DFT results

| Formula | Symmetry | Case | Functional | Remark | Energy of formation [eV] |
|---|---|---|---|---|---|
| PdZn2F6 | P-31m, No. 162 | neutral hydrogen interstitial, 27-atom supercell, referenced to the pure elements | r2SCAN | doubtful: a missing or small moment may come from starting with too little spin, or none | -0.48 |